First-principles data

We ran r2SCAN-D4/SMD//B3LYP-D4 with no outer waters on the aqueous conversion of [WO2(C2O4)(OH)(H2O)]⁻ (distorted octahedral, singlet, ligand bound by 2 carboxyl O) to [WO2(C2O4)(OH)]⁻ (trigonal bipyramidal, singlet, ligand bound by 2 carboxyl O) (balanced by liquid water; ligand, in any protonation state: oxalate) (remark: not checked against measurements) and found that its standard Gibbs energy change at 25 °C is 8.7 kJ mol⁻¹. When the aqueous conversion of [Sn(HPO4)(OH)4(H2O)]²⁻ (octahedral, singlet, ligand bound by 1 phosphoryl O, protonated at phosphoryl O) to [Sn(HPO4)(OH)4]²⁻ (octahedral, singlet, ligand bound by 2 phosphoryl O, protonated at phosphoryl O) (balanced by liquid water; ligand, in any protonation state: phosphate) is calculated with PBE0-D3(BJ)/SMD//B3LYP-D4 with no outer waters (remark: not checked against measurements), the standard Gibbs energy change at 25 °C is 8.1 kJ mol⁻¹. When the aqueous conversion of [LaF3(H2O)5] (distorted dodecahedral, singlet) to [LaF3(H2O)2] (square pyramidal, singlet) (balanced by liquid water) is calculated with ωB97M-V/SMD//B3LYP-D4 with no outer waters (remark: not checked against measurements), the standard Gibbs energy change at 25 °C is -17.0 kJ mol⁻¹. We ran PBE0-D3(BJ)/SMD//B3LYP-D4 with no outer waters on the aqueous conversion of [TiOF4]²⁻ (distorted square pyramidal, singlet) to [TiF4(OH)2]²⁻ (octahedral, singlet) (water gained or lost referenced to the liquid) (remark: not checked against measurements) and found that its standard Gibbs energy change at 25 °C is 17.7 kJ mol⁻¹. When the aqueous conversion of [Cr(OH)4(H2O)2]⁻ (octahedral, quartet) to [Cr(OH)4(H2O)]⁻ (square pyramidal, quartet) (water gained or lost referenced to the liquid) is calculated with LC-ωPBE-D3(BJ)/SMD//B3LYP-D4 with no outer waters (remark: not checked against measurements), the standard Gibbs energy change at 25 °C is 16.3 kJ mol⁻¹. When the aqueous conversion of [Cd(NO3)2(H2O)4] (pentagonal bipyramidal, singlet, ligand bound by 3 O) to [Cd(NO3)2(H2O)2] (octahedral, singlet, ligand bound by 4 O) (balanced by liquid water; ligand, in any protonation state: nitrate) is calculated with r2SCAN-D4/SMD//B3LYP-D4 with no outer waters (remark: not checked against measurements), the standard Gibbs energy change at 25 °C is 12.9 kJ mol⁻¹. When the aqueous conversion of [Ni(NH3)3(OH)(H2O)2]⁺ (octahedral, triplet) to [Ni(NH3)3(OH)(H2O)]⁺ (square pyramidal, triplet) (water gained or lost referenced to the liquid) is calculated with ωB97M-V/SMD//B3LYP-D4 with no outer waters (remark: not checked against measurements), the standard Gibbs energy change at 25 °C is 0.3 kJ mol⁻¹. When the aqueous conversion of [Co(C2H7NO)(H2O)4]²⁺ (octahedral, quartet, ligand bound by 1 alcohol OH and 1 amine N, protonated at coordinated alcohol O) to [Co(C2H7NO)(H2O)3]²⁺ (trigonal bipyramidal, quartet, ligand bound by 1 alcohol OH and 1 amine N, protonated at coordinated alcohol O) (balanced by liquid water; ligand, in any protonation state: ethanolamine) is calculated with PBE0-D3(BJ)/SMD//B3LYP-D4 with no outer waters (remark: not checked against measurements), the standard Gibbs energy change at 25 °C is 16.7 kJ mol⁻¹. When the aqueous conversion of [HfF3(OH)2(H2O)]⁻ (octahedral, singlet) to [HfF3(OH)2]⁻ (trigonal bipyramidal, singlet) (balanced by liquid water) is calculated with LC-ωPBE-D3(BJ)/SMD//B3LYP-D4 with no outer waters (remark: not checked against measurements), the standard Gibbs energy change at 25 °C is 13.7 kJ mol⁻¹. When the aqueous conversion of [Cd(C6H4N3)(H2O)5]⁺ (octahedral, singlet, ligand bound by 1 ring N) to [Cd(C6H4N3)(H2O)4]⁺ (trigonal bipyramidal, singlet, ligand bound by 1 ring N) (balanced by liquid water; ligand, in any protonation state: benzotriazole) is calculated with ωB97M-V/SMD//B3LYP-D4 with no outer waters (remark: not checked against measurements), the standard Gibbs energy change at 25 °C is 7.5 kJ mol⁻¹. We ran ωB97M-V/SMD//B3LYP-D4 with no outer waters on the aqueous conversion of [CoCl(OH)(H2O)4]⁺ (octahedral, singlet) to [CoCl(OH)(H2O)3]⁺ (trigonal bipyramidal, quintet) (balanced by liquid water) (remark: not checked against measurements; a closed shell was kept, though an open one is lower; a species may have a lower form) and found that its standard Gibbs energy change at 25 °C is 14.9 kJ mol⁻¹. We ran LC-ωPBE-D3(BJ)/SMD//B3LYP-D4 with no outer waters on the aqueous conversion of [Co(H2PO4)(H2O)5]⁺ (octahedral, quartet, ligand bound by 1 phosphoryl O, protonated at phosphoryl O ×2) to [Co(H2PO4)(H2O)4]⁺ (trigonal bipyramidal, quartet, ligand bound by 1 phosphoryl O, protonated at phosphoryl O ×2) (balanced by liquid water; ligand, in any protonation state: phosphate) (remark: not checked against measurements) and found that its standard Gibbs energy change at 25 °C is 16.5 kJ mol⁻¹. We ran ωB97M-V/SMD//B3LYP-D4 with no outer waters on the aqueous conversion of [Ga(C6H4O2)(H2O)4]⁺ (octahedral, singlet, ligand bound by 2 phenolic O) to [Ga(C6H5O2)(OH)(H2O)4]⁺ (octahedral, singlet, ligand bound by 1 phenolic O, protonated at phenolic O) (balanced by liquid water; ligand, in any protonation state: catecholate) (remark: not checked against measurements) and found that its standard Gibbs energy change at 25 °C is 29.8 kJ mol⁻¹. When the aqueous conversion of [Hf(NH2O)(OH)(H2O)5]²⁺ (distorted dodecahedral, singlet, ligand bound by 1 O on N and 1 amine N) to [Hf(NH2OH)(OH)2(H2O)4]²⁺ (pentagonal bipyramidal, singlet, ligand bound by 1 O on N, protonated at amine N) (balanced by liquid water; ligand, in any protonation state: hydroxylamine) is calculated with LC-ωPBE-D3(BJ)/SMD//B3LYP-D4 with no outer waters (remark: not checked against measurements), the standard Gibbs energy change at 25 °C is -10.7 kJ mol⁻¹. We ran LC-ωPBE-D3(BJ)/SMD//B3LYP-D4 with no outer waters on the aqueous conversion of [Ti(C2H5O2)(OH)3] (distorted trigonal bipyramidal, singlet, ligand bound by 1 alcohol O and 1 alcohol OH, protonated at coordinated alcohol O) to [Ti(C2H5O2)(OH)3(H2O)2] (octahedral, singlet, ligand bound by 1 alcohol O, protonated at alcohol O) (balanced by liquid water; ligand, in any protonation state: ethylene glycol) (remark: not checked against measurements) and found that its standard Gibbs energy change at 25 °C is 40.3 kJ mol⁻¹. We ran LC-ωPBE-D3(BJ)/SMD//B3LYP-D4 with no outer waters on the aqueous conversion of [Zr(C3H6NO2)(OH)3(H2O)] (distorted octahedral, singlet, ligand bound by 1 amine N and 1 carboxyl O) to [Zr(C3H7NO2)(OH)4(H2O)] (octahedral, singlet, ligand bound by 1 carboxyl O, protonated at amine N) (balanced by liquid water; ligand, in any protonation state: L-alaninate) (remark: not checked against measurements) and found that its standard Gibbs energy change at 25 °C is 22.3 kJ mol⁻¹. We ran ωB97M-V/SMD//B3LYP-D4 with no outer waters on the aqueous conversion of [Sn(C6H5O7)(H2O)]⁻ (distorted seesaw, singlet, ligand bound by 1 alcohol O and 2 carboxyl O, protonated at carboxyl O) to [Sn(C6H5O7)]⁻ (trigonal pyramidal, singlet, ligand bound by 1 alcohol O and 2 carboxyl O, protonated at carboxyl O) (balanced by liquid water; ligand, in any protonation state: citrate) (remark: not checked against measurements) and found that its standard Gibbs energy change at 25 °C is -9.7 kJ mol⁻¹. We ran ωB97M-V/SMD//B3LYP-D4 with no outer waters on the aqueous conversion of [In(C9H6NO)(H2O)4]²⁺ (octahedral, singlet, ligand bound by 1 phenolic O and 1 ring N) to [In(C9H7NO)(OH)(H2O)4]²⁺ (octahedral, singlet, ligand bound by 1 phenolic O, protonated at ring N) (balanced by liquid water; ligand, in any protonation state: 8-hydroxyquinolinate) (remark: not checked against measurements; a structure keeps a stray imaginary mode) and found that its standard Gibbs energy change at 25 °C is 31.9 kJ mol⁻¹. We ran PBE0-D3(BJ)/SMD//B3LYP-D4 with no outer waters on the aqueous conversion of [Cu(C2H4N4)(OH)] (linear, singlet, ligand bound by 1 ring N, protonated at ring N) to [Cu(C2H3N4)(H2O)] (linear, singlet, ligand bound by 1 ring N) (balanced by liquid water; ligand, in any protonation state: 3-amino-1,2,4-triazole) (remark: not checked against measurements) and found that its standard Gibbs energy change at 25 °C is 15.5 kJ mol⁻¹. We ran PBE0-D3(BJ)/SMD//B3LYP-D4 with no outer waters on the aqueous conversion of [CrCl2(H2O)3] (square pyramidal, quintet) to [CrCl2(H2O)4] (octahedral, quintet) (balanced by liquid water) (remark: not checked against measurements) and found that its standard Gibbs energy change at 25 °C is 13.2 kJ mol⁻¹. We ran PBE0-D3(BJ)/SMD//B3LYP-D4 with no outer waters on the aqueous conversion of [Ba(C4H4O6)(H2O)7] (distorted bicapped square antiprismatic, singlet, ligand bound by 2 alcohol OH and 1 carboxyl O, protonated at coordinated alcohol O ×2) to [Ba(C4H4O6)(H2O)5] (dodecahedral, singlet, ligand bound by 2 alcohol OH and 1 carboxyl O, protonated at coordinated alcohol O ×2) (balanced by liquid water; ligand, in any protonation state: L-tartrate) (remark: not checked against measurements) and found that its standard Gibbs energy change at 25 °C is -22.3 kJ mol⁻¹. When the aqueous conversion of [CoCl6]³⁻ (octahedral, singlet) to [CoCl6]³⁻ (octahedral, quintet) is calculated with ωB97M-V/SMD//B3LYP-D4 with no outer waters (remark: not checked against measurements; a closed shell was kept, though an open one is lower), the standard Gibbs energy change at 25 °C is 2.1 kJ mol⁻¹. When the aqueous conversion of [Al(C10H12N2O8)]⁻ (distorted octahedral, singlet, ligand bound by 2 amine N and 4 carboxyl O) to [Al(C10H12N2O8)(H2O)]⁻ (octahedral, singlet, ligand bound by 2 amine N and 3 carboxyl O) (balanced by liquid water; ligand, in any protonation state: ethylenediaminetetraacetate) is calculated with PBE0-D3(BJ)/SMD//B3LYP-D4 with no outer waters (remark: not checked against measurements), the standard Gibbs energy change at 25 °C is 19.4 kJ mol⁻¹. We ran PBE0-D3(BJ)/SMD//B3LYP-D4 with no outer waters on the aqueous conversion of [Sb(OH)4]⁻ (seesaw, singlet) to [SbO(OH)2]⁻ (trigonal pyramidal, singlet) (balanced by liquid water) (remark: not checked against measurements) and found that its standard Gibbs energy change at 25 °C is 12.0 kJ mol⁻¹.